First-principles data

Task: estimate the ωB97M-V//ωB97X-D3(BJ) result for the formation of Mo(SiHCl₂)Cl₃ from MoCl₄ and SiHCl via gas-phase insertion (remark: this method missed its lab check on transition metals' reaction enthalpies).
Answer: ΔrH(298 K) -205.1 kJ/mol, Gibbs free energy of reaction at 100 °C and 1 bar -145.0 kJ/mol, Gibbs free energy of reaction at 200 °C and 1 bar -128.0 kJ/mol, Gibbs free energy of reaction at 300 °C and 1 bar -111.0 kJ/mol and Gibbs free energy of reaction at 400 °C and 1 bar -94.1 kJ/mol

Task: estimate the CCSD(T)//ωB97X-D3(BJ) result for the gas-phase ligand exchange Al(CH3CH(CH3)O)(CH3)2 + Ga(CH3)3 → Al(CH3)3 + Ga(CH3CH(CH3)O)(CH3)2 (remark: not checked against measurements).
Answer: ΔrH(298 K) 56.6 kJ/mol

Task: estimate the ωB97M-V//ωB97X-D3(BJ) result for the gas-phase protolysis Pt(CH3)2(cod) + HN(CH3)2 → Pt(N(CH3)2)(CH3)(cod) + CH4 (cod: 1,5-cyclooctadiene) (remark: this method missed its lab check on transition metals' reaction enthalpies).
Answer: ΔrH(298 K) 0.9 kJ/mol, Gibbs free energy of reaction at 100 °C and 1 bar 17.2 kJ/mol, Gibbs free energy of reaction at 200 °C and 1 bar 21.8 kJ/mol, Gibbs free energy of reaction at 300 °C and 1 bar 26.5 kJ/mol and Gibbs free energy of reaction at 400 °C and 1 bar 31.3 kJ/mol

Q: What does r2SCAN-D4//ωB97X-D3(BJ) give for the homogeneous gas-phase protolytic reaction between InCl₂F and HF producing InClF₂ and HCl?
A: The ΔrH(298 K) is 53.1 kJ/mol.

Q: What does PW6B95-D3(BJ)//ωB97X-D3(BJ) give for the gas-phase reaction Mo(N(CH3)2)4 + cyclo[NHSiH2NHSiH2] → Mo(cyclo[NSiH2NHSiH2])(N(CH3)2)3 + HN(CH3)2 (second reactant: a molecular model of a silazane ring of two Si; surface modeled: silicon nitride) (remark: not checked against measurements; a structure keeps a stray imaginary mode)?
A: The ΔrH(298 K) is -4.7 kJ/mol.

Q: What does PW6B95-D3(BJ)//ωB97X-D3(BJ) give for the homogeneous gas-phase ligand metathesis Pt(CH₃)₂(CO)₂ + SiH₃N(CH₃)₂ → Pt(N(CH₃)₂)(CH₃)(CO)₂ + SiH₃CH₃ (remark: not checked against measurements)?
A: The ΔrH(298 K) is 51.0 kJ/mol.

Task: estimate the PBE0-D3(BJ)//ωB97X-D3(BJ) result for the gas-phase reaction Al(N(CH₃)₂)3 + O → Al(CH₃NCH₂)(N(CH₃)₂)2 + OH.
Answer: ΔrH(298 K) -58.5 kJ/mol

Q: What does PBE0-D3(BJ)//ωB97X-D3(BJ) give for the gas-phase protolysis TaH3Cp2 + CH3SH → TaH2(CH3S)Cp2 + H2 (remark: the same calculation in ωB97M-V missed its lab check on transition metals' reaction enthalpies)?
A: The ΔrH(298 K) is -48.9 kJ/mol.

Q: What does PBE0-D3(BJ)//ωB97X-D3(BJ) give for the gas-phase ligand exchange BBr3 + AlI3 → BBr2I + AlBrI2 (remark: not checked against measurements)?
A: The ΔrH(298 K) is 7.4 kJ/mol.

Task: estimate the PW6B95-D3(BJ)//ωB97X-D3(BJ) result for the homogeneous gas-phase protolytic reaction between SnH₃(CH₃) and H₂ producing SnH₄ and CH₄.
Answer: ΔrH(298 K) -37.1 kJ/mol

Task: estimate the PW6B95-D3(BJ)//ωB97X-D3(BJ) result for the gas-phase protolysis Rh(EtCp)(chd) + PH3 → Rh(PH2)(chd) + EtCpH (EtCpH: 1-ethylcyclopentadiene, chd: 1,3-cyclohexadiene) (remark: the same calculation in ωB97M-V missed its lab check on transition metals' reaction enthalpies).
Answer: ΔrH(298 K) 171.8 kJ/mol

Task: estimate the PBE0-D3(BJ)//ωB97X-D3(BJ) result for the homogeneous gas-phase protolytic reaction between WBr₅ and CH₃OH producing W(CH₃O)Br₄ and HBr (remark: the same calculation in ωB97M-V missed its lab check on transition metals' reaction enthalpies; strong spin-orbit coupling is left out).
Answer: ΔrH(298 K) -35.7 kJ/mol

Task: estimate the ωB97M-V//ωB97X-D3(BJ) result for the gas-phase reaction Ru(C2H5)Cp(CO)2 + Si(OH)2(OSiH3)2 → Ru(OSi(OH)(OSiH3)2)Cp(CO)2 + C2H6 (second reactant: a molecular model of a geminal silanol; surface modeled: silica) (remark: not checked against measurements).
Answer: ΔrH(298 K) -31.2 kJ/mol, Gibbs free energy of reaction at 100 °C and 1 bar -12.8 kJ/mol, Gibbs free energy of reaction at 200 °C and 1 bar -7.2 kJ/mol, Gibbs free energy of reaction at 300 °C and 1 bar -1.4 kJ/mol and Gibbs free energy of reaction at 400 °C and 1 bar 4.5 kJ/mol

Q: What does ωB97M-V//ωB97X-D3(BJ) (ωB97X-V for some structures) give for the gas-phase reaction Ru(cymene) + Si(OH)(NH2)3 → RuH(OSi(NH2)3)(cymene) (second reactant: a molecular model of a silanol on nitride; surface modeled: silicon nitride; cymene: p-cymene) (remark: not checked against measurements; the new group bends back onto the metal, which a surface may not allow)?
A: The ΔrH(298 K) is -235.5 kJ/mol, the Gibbs free energy of reaction at 100 °C and 1 bar is -148.9 kJ/mol, the Gibbs free energy of reaction at 200 °C and 1 bar is -124.4 kJ/mol, the Gibbs free energy of reaction at 300 °C and 1 bar is -99.9 kJ/mol and the Gibbs free energy of reaction at 400 °C and 1 bar is -75.3 kJ/mol.

Q: What does ωB97M-V//ωB97X-D3(BJ) give for the gas-phase protolysis Cu(P(CH3)3)Cp + CH3OH → Cu(P(CH3)3)(CH3O) + CpH (remark: this method missed its lab check on transition metals' reaction enthalpies)?
A: The ΔrH(298 K) is 80.6 kJ/mol, the Gibbs free energy of reaction at 100 °C and 1 bar is 72.1 kJ/mol, the Gibbs free energy of reaction at 200 °C and 1 bar is 70.1 kJ/mol, the Gibbs free energy of reaction at 300 °C and 1 bar is 68.2 kJ/mol and the Gibbs free energy of reaction at 400 °C and 1 bar is 66.4 kJ/mol.

Task: estimate the PW6B95-D3(BJ)//ωB97X-D3(BJ) result for the gas-phase oxidative addition Pt(acac)2 + CH3OH → PtH(CH3O)(acac)2 (acac: acetylacetonate) (remark: the same calculation in ωB97M-V missed its lab check on transition metals' reaction enthalpies).
Answer: ΔrH(298 K) 104.8 kJ/mol

Q: What does CCSD(T)//ωB97X-D3(BJ) give for the metathesis reaction RuHCl₃ + BH₃ → RuH₂Cl₂ + BH₂Cl in the gas phase (remark: not checked against measurements; a ground state's spin is unsure)?
A: The ΔrH(298 K) is -95.4 kJ/mol.

Task: estimate the ωB97M-V//ωB97X-D3(BJ) result for the homogeneous gas-phase protolytic reaction between Ti(OH)₃F and H₂O producing Ti(OH)₄ and HF (remark: this method missed its lab check on transition metals' reaction enthalpies).
Answer: ΔrH(298 K) 52.5 kJ/mol, Gibbs free energy of reaction at 100 °C and 1 bar 55.0 kJ/mol, Gibbs free energy of reaction at 200 °C and 1 bar 55.5 kJ/mol, Gibbs free energy of reaction at 300 °C and 1 bar 55.7 kJ/mol and Gibbs free energy of reaction at 400 °C and 1 bar 55.8 kJ/mol

Task: estimate the r2SCAN-D4//ωB97X-D3(BJ) result for the metathesis reaction PtF₆ + SiH₂Cl₂ → PtHF₅ + SiHCl₂F in the gas phase (remark: not checked against measurements; a species has a lower, rearranged form; strong spin-orbit coupling is left out).
Answer: ΔrH(298 K) -219.6 kJ/mol

Q: What does PW6B95-D3(BJ)//ωB97X-D3(BJ) give for the metathesis reaction HfHF₃ + AlH₃ → HfH₂F₂ + AlH₂F in the gas phase (remark: not checked against measurements)?
A: The ΔrH(298 K) is 43.0 kJ/mol.

Q: What does ωB97M-V//ωB97X-D3(BJ) give for the homogeneous gas-phase protolytic reaction between Hf(OH)Cl₃ and H₂O producing Hf(OH)₂Cl₂ and HCl (remark: this method missed its lab check on transition metals' reaction enthalpies)?
A: The ΔrH(298 K) is 17.5 kJ/mol, the Gibbs free energy of reaction at 100 °C and 1 bar is 14.9 kJ/mol, the Gibbs free energy of reaction at 200 °C and 1 bar is 13.7 kJ/mol, the Gibbs free energy of reaction at 300 °C and 1 bar is 12.3 kJ/mol and the Gibbs free energy of reaction at 400 °C and 1 bar is 10.7 kJ/mol.

Task: estimate the ωB97M-V//ωB97X-D3(BJ) result for the gas-phase protolysis Ru(CH3)Cp(CO)2 + N2H4 → Ru(NH2NH)(CH3)(CO)2 + CpH (remark: this method missed its lab check on transition metals' reaction enthalpies).
Answer: ΔrH(298 K) 147.7 kJ/mol, Gibbs free energy of reaction at 100 °C and 1 bar 139.8 kJ/mol, Gibbs free energy of reaction at 200 °C and 1 bar 137.4 kJ/mol, Gibbs free energy of reaction at 300 °C and 1 bar 135.0 kJ/mol and Gibbs free energy of reaction at 400 °C and 1 bar 132.6 kJ/mol

Q: What does r2SCAN-D4//ωB97X-D3(BJ) give for the gas-phase ligand exchange SiH2I2 + BCl3 → SiHClI2 + BHCl2 (remark: not checked against measurements)?
A: The ΔrH(298 K) is -12.4 kJ/mol.

Q: What does PBE0-D3(BJ)//ωB97X-D3(BJ) give for the gas-phase ligand exchange InCl3 + GeH4 → InHCl2 + GeH3Cl (remark: not checked against measurements)?
A: The ΔrH(298 K) is 21.2 kJ/mol.